According to PET-OMat-S (machine-learned potential), ScIn2N3 (No. 44) has a bulk modulus of 124 GPa.
According to DFT (PBEsol), TaMn4Rh (F-43m) has a bulk modulus of 292 GPa.
According to DFT (PBEsol), SrMg2Si2O7 (No. 44) has a bulk modulus of 135 GPa.
At the SevenNet-0 (machine-learned potential) level, InGa2AlSb4 (No. 160) shows a bulk modulus of 41 GPa.
According to PET-MAD-S 1.6 (machine-learned potential), Co2SbAsO2 (No. 4) has a bulk modulus of 139 GPa.
At the r2SCAN meta-GGA level, ZrPt3Si2 (No. 191) shows a bulk modulus of 207 GPa.
According to r2SCAN meta-GGA, NbCu3 (I4/mmm) has a bulk modulus of 176 GPa.
According to MACE-MPA-0+D3(BJ) (machine-learned potential), Zn3In3AsP2Te3 (Cm) has a bulk modulus of 60 GPa.